First-principles data

DSH gives a N dopant on an O site (2-fold site) in BaCl2O8 [Fddd, orthorhombic] (1 in every 32 substituted) (remark: doubtful) a calculated largest energy gap near the Fermi level of 5.713 eV.
r²SCAN+D3(BJ)-ATM gives Ca2O6SiSn [C2/m, monoclinic] an electron effective mass of 0.43 m₀.
rVV10 predicts that an As dopant on a Sn site in 2H-stannic sulfide (1 in every 9 substituted) has a ΔE_sub of 1.6 eV.
PBEsol+D3(BJ) gives a Bi dopant on a Sn site (next to 2 Si and 2 Sn) in Ge3Si5Sn4 [Pm, monoclinic] (1 in every 8 substituted) (remark: doubtful: it includes the strain energy of another functional's geometry) a ΔE_sub of 0.8 eV.
HSE06 predicts that the (11-20) surface of BaFeIO6 [P312, trigonal] (film 7.9 angstroms in thickness) (remark: not the ground state) has a surface energy per unit area of 1.3 J m-2.
r2SCAN predicts that Ag3Cu3Sc4 [Amm2, orthorhombic] has a theoretical density of 6.589 g/cm3, a ⟨d_NN⟩ of 2.804 Å, a cell length a of 4.770 Å, a b lattice parameter of 4.770 Å, a unit cell dimension c of 15.38 Å and a mean interatomic distance between silver and its 14 nearest neighbouring atoms of 3.025 Å.
PBEsol+DMFT gives neutral H in an interstitial position in MoSn2 [I4/mcm, tetragonal] (cell size N_atoms = 24) a maximum PM-phase persistent d-shell moment of 0.119 μB and a max. instantaneous d moment of 1.735 μB.
PBEsol predicts that the (110) surface of ordered TaW0.5Mo0.5 [P4/mmm, tetragonal] (film 6.8 angstroms in thickness) has a density of states N(E) averaged over approximately E_F ± 0.2 eV of 0.998 states/eV per atom.